Cl on O's site in amorphous In-Ga-Zn oxide (In:Ga:Zn = 2:3:1), at an O site originally bonded to Ga at 1.88 Å, Ga at 2.02 Å, Zn at 2.12 Å, In at 2.22 Å / DD-PBE0 (remark: a learned potential made the glass; not checked against measurements; one site in one model; includes a lasting rearrangement of the glass) / Fermi level, counted upwards from the conduction band minimum, at which the ion takes two electrons and parts into a neutral O vacancy and a distant ion (charge +1) 0.11 eV
substitutional F on the O site in amorphous Ga-Zn-O (Ga:Zn = 1:2), O site, original bond lengths 1.77 Å (Ga), 1.90 Å (Zn), 1.96 Å (Zn) / DFT (r2SCAN) (remark: a learned potential made the glass; not checked against measurements; one site in one model) / Fermi level, counted upwards from the conduction band minimum, at which the ion takes two electrons and parts into a neutral O vacancy and a distant ion (charge +1) 0.20 eV
F on O's site in amorphous In-Ga-Zn oxide (In:Ga:Zn = 1:3:2), at an O site originally bonded to Ga at 1.87 Å, Ga at 1.87 Å, Ga at 1.88 Å / hybrid DFT (HSE06) (remark: a learned potential made the glass; not checked against measurements; one site in one model) / Fermi level, counted upwards from the conduction band minimum, at which the ion takes two electrons and parts into a neutral O vacancy and a distant ion (charge +1) 0.42 eV
substitutional Cl at the O site in a-InGaZnO with In:Ga:Zn = 1:1:4, O site, original bond lengths 1.82 Å (Ga), 1.90 Å (Zn), 1.94 Å (Zn) / DFT (r2SCAN) (remark: a learned potential made the glass; not checked against measurements; one site in one model) / Fermi level, counted upwards from the conduction band minimum, at which the ion takes two electrons and parts into a neutral O vacancy and a distant ion (charge +1) 0.74 eV
substitutional F at the O site in a-InGaZnO with In:Ga:Zn = 3:1:2, O site, d(Zn–O) = 1.93, 1.94 Å and d(In–O) = 2.05 Å in the defect-free cell / HISS (remark: a learned potential made the glass; not checked against measurements; one site in one model) / Fermi level, counted upwards from the conduction band minimum, at which the ion takes two electrons and parts into a neutral O vacancy and a distant ion (charge +1) 0.48 eV
F on O's site in amorphous In-Ga-Zn oxide (In:Ga:Zn = 5:1:3), at an O site originally bonded to Zn at 1.90 Å, Zn at 2.10 Å, In at 2.11 Å, In at 2.15 Å / HISS (remark: a learned potential made the glass; not checked against measurements; one site in one model) / Fermi level, counted upwards from the conduction band minimum, at which the ion takes two electrons and parts into a neutral O vacancy and a distant ion (charge +1) 0.58 eV
F on O's site in amorphous Ga-Zn oxide (Ga:Zn = 5:1), at an O site originally bonded to Ga at 1.84 Å, Ga at 1.92 Å, Ga at 1.96 Å / HISS (remark: a learned potential made the glass; not checked against measurements; one site in one model) / Fermi level, counted upwards from the conduction band minimum, at which the ion takes two electrons and parts into a neutral O vacancy and a distant ion (charge +1) 0.03 eV
substitutional F at the O site in a-InGaZnO with In:Ga:Zn = 3:2:1, on the oxygen site formerly bound to gallium at 1.88 Å, zinc at 1.98 Å and indium at 2.36 and 2.58 Å / HISS (remark: a learned potential made the glass; not checked against measurements; one site in one model) / Fermi level, counted upwards from the conduction band minimum, at which the ion takes two electrons and parts into a neutral O vacancy and a distant ion (charge +1) 0.63 eV
F on O's site in amorphous In-Ga oxide (In:Ga = 1:1), at an O site originally bonded to Ga at 1.85 Å, Ga at 1.88 Å, Ga at 2.04 Å / HISS (remark: a learned potential made the glass; not checked against measurements; one site in one model; includes a lasting rearrangement of the glass) / Fermi level, counted upwards from the conduction band minimum, at which the ion takes two electrons and parts into a neutral O vacancy and a distant ion (charge +1) 0.76 eV
substitutional F at the O site in a-InGaZnO with In:Ga:Zn = 3:1:1, mean value over the sites / hybrid DFT (HSE06) (remark: a learned potential made the glass; not checked against measurements; the sites that gave a value needn't be typical; some of the neutral vacancies are shallow in r2SCAN, and may ionise in a larger cell) / Fermi level, counted upwards from the conduction band minimum, at which the ion takes two electrons and parts into a neutral O vacancy and a distant ion (charge +1) 0.83 eV
substitutional Cl at the O site in a-InGaZnO with In:Ga:Zn = 1:1:2, parent site O, CN = 4: Zn (1.97 Å), In (2.12, 2.17, 2.30 Å) / DFT (r2SCAN) (remark: a learned potential made the glass; not checked against measurements; one site in one model; includes a lasting rearrangement of the glass) / Fermi level, counted upwards from the conduction band minimum, at which the ion takes two electrons and parts into a neutral O vacancy and a distant ion (charge +1) 0.39 eV
Cl on O's site in amorphous In-Ga-Zn oxide (In:Ga:Zn = 1:4:1), at an O site originally bonded to Ga at 1.85 Å, Ga at 1.90 Å, Ga at 2.13 Å, Zn at 2.20 Å / DFT (r2SCAN) (remark: a learned potential made the glass; not checked against measurements; one site in one model) / Fermi level, counted upwards from the conduction band minimum, at which the ion takes two electrons and parts into a neutral O vacancy and a distant ion (charge +1) 0.28 eV
F on O's site in amorphous In-Zn oxide (In:Zn = 1:1), at an O site originally bonded to Zn at 1.86 Å, Zn at 1.88 Å, In at 2.07 Å / DD-PBE0 (remark: a learned potential made the glass; not checked against measurements; one site in one model) / Fermi level, counted upwards from the conduction band minimum, at which the ion takes two electrons and parts into a neutral O vacancy and a distant ion (charge +1) 0.18 eV
fluorine-on-oxygen substitutional defect in InGaZnO4 (amorphous, low density, 4.75 g/cm³), O site, original bond lengths 1.82 Å (Ga), 2.07 Å (In), 2.17 Å (In) / hybrid DFT (HSE06) (remark: a learned potential made the glass; not checked against measurements; one site in one model) / Fermi level, counted upwards from the conduction band minimum, at which the ion takes two electrons and parts into a neutral O vacancy and a distant ion (charge +1) 0.18 eV
substitutional F on the O site in amorphous In-Ga-O (In:Ga = 1:5), O site, d(Ga–O) = 1.83, 1.85 Å and d(In–O) = 2.13 Å in the defect-free cell / DFT (r2SCAN) (remark: a learned potential made the glass; not checked against measurements; one site in one model) / Fermi level, counted upwards from the conduction band minimum, at which the ion takes two electrons and parts into a neutral O vacancy and a distant ion (charge +1) 0.54 eV